Calculations on Ru at the Sn position in cassiterite (SnO2) (charge 0, spin 1, about D2h symmetry, nucleus: Sn with 6 O at 2.05 to 2.10 Å, 3.7 Å from the atom with the most spin, mean of 4 alike) with r2SCAN on HSE06 geometries (remark: the isotropic part lacks core polarization) yield a ¹¹⁹Sn isotropic hyperfine parameter of -27.1 MHz and an anisotropic part (A∥ − a)/2 of the ¹¹⁹Sn hyperfine interaction of -2.14 MHz. With r2SCAN on HSE06 geometries, we obtain for the complex formed by Sn at the Si position and S at the O position in low quartz (SiO2) (charge +1, spin 1/2, about C1 symmetry, nucleus: Sn with 3 O at 1.88 to 1.91 Å and 1 S at 2.45 Å, part of the defect, 2.45 Å from the atom with the most spin) (remark: the isotropic part lacks core polarization) a ¹¹⁹Sn isotropic hyperfine parameter of 167 MHz and an anisotropic part (A∥ − a)/2 of the ¹¹⁹Sn hyperfine interaction of 10.8 MHz. Calculations on the complex formed by Sn at the Hf position and C at the O position in monoclinic HfO2 (charge +1, spin 1/2, on the O site with 3 Hf at a mean 2.08 Å, about C1 symmetry, nucleus: Sn with 5 O at 2.06 to 2.19 Å and 1 C at 2.14 Å, part of the defect, 2.14 Å from the atom with the most spin) with r2SCAN on HSE06 geometries (remark: this charge is never the stable one; the isotropic part lacks core polarization) yield a ¹¹⁹Sn isotropic hyperfine parameter of 780 MHz and an anisotropic part (A∥ − a)/2 of the ¹¹⁹Sn hyperfine interaction of 10.7 MHz. With DD-PBE0 on HSE06 geometries, we obtain for the complex formed by Sn at the In position and N at the O position in cubic In2O3 (charge +1, spin 1/2, on the In site with 6 O at a mean 2.18 Å, about C1 symmetry, nucleus: Sn with 5 O at 2.07 to 2.11 Å and 1 N at 2.12 Å, part of the defect, 2.12 Å from the atom with the most spin) (remark: the isotropic part lacks core polarization) a ¹¹⁹Sn isotropic hyperfine parameter of 342 MHz and an anisotropic part (A∥ − a)/2 of the ¹¹⁹Sn hyperfine interaction of 7.98 MHz. With HSE06, we obtain for the Sn–vacancy pair in cubic diamond (C) (charge +1, spin 1/2, about C2h symmetry, nucleus: Sn with 6 C at 2.09 to 2.10 Å, part of the defect, 2.09 Å from the atom with the most spin) (remark: the isotropic part lacks core polarization) a ¹¹⁹Sn isotropic hyperfine parameter of 1141 MHz and an anisotropic part (A∥ − a)/2 of the ¹¹⁹Sn hyperfine interaction of -18.8 MHz. Calculations on Sn on Y's site in cubic Y2O3 (space group Ia-3) (charge -2, spin 1/2, on the Y site with 6 O at a mean 2.28 Å, about C3 symmetry, nucleus: Sn with 3 O at 2.39 to 2.40 Å, part of the defect and with the most spin) with HSE06 (remark: this charge is never the stable one; the isotropic part lacks core polarization) yield a ¹¹⁹Sn isotropic hyperfine parameter of 755 MHz and an anisotropic part (A∥ − a)/2 of the ¹¹⁹Sn hyperfine interaction of -431 MHz.